Calculated properties

Crystal & Symmetry & System & Method & Remark & Highest-frequency Γ mode without LO–TO splitting [1/cm] \\
\hline
Ca$_2$RuIrGaSi & No. 25 & +2.25% shear deformation between [010] and [100] & HSE06 & without LO-TO splitting & 369 \\